Simulation summary

Compound & Space group & System & Method & Remark & Highest Γ-point phonon frequency [cm-1] \\
\hline
α-SnS & Pnma & - & AM05 & without LO-TO splitting & 278 \\
Al$_2$Ru & Fddd & - & MACE-MPA-0 (machine-learned potential) & without LO-TO splitting & 377 \\
NaK$_2$As & F$\bar{4}$3m & - & PBEsol & doubtful; without LO-TO splitting & 151 \\
AuRbKBr$_3$I & Pm & - & SevenNet-l3i5 (machine-learned potential) & without LO-TO splitting & 176 \\
CsRb2NbSe3Te & Cm & +1% uniaxial strain along [010] & PBEsol & without LO-TO splitting & 317 \\
Al$_4$Pd$_2$Cu & Cmmm & - & PBEsol & without LO-TO splitting & 338 \\
Ti$_2$ZrO$_6$ & Cm & - & r2SCAN+D3(BJ) & without LO-TO splitting & 813 \\
Ca$_3$SbBr$_3$ & Pm$\bar{3}$m & - & PET-MAD-S 1.6 (machine-learned potential) & without LO-TO splitting & 222 \\
In$_2$AuPd & P$\bar{3}$m1 & - & LDA & without LO-TO splitting & 203 \\
ZnMgSeTe & R3m & - & r2SCAN & without LO-TO splitting & 270 \\
TaSrP$_2$O$_8$ & C2/m & - & r2SCAN & without LO-TO splitting & 1202 \\
Cu$_5$Au$_3$ & Cmmm & - & PBEsol & without LO-TO splitting & 214 \\